DFT results

* FeB2O4 in C2/c: PBEsol (remark: not the ground state) density of states within about 0.4 eV of the Fermi level 0.128 states/eV per atom, spin polarisation near the Fermi level -97.60 %, largest spin moment on one atom 3.509 μB
* Al9Sc2Mg in P4/mmm, Hf_Sc defect, 1 in 8: HSE06 substitution energy 0.26 eV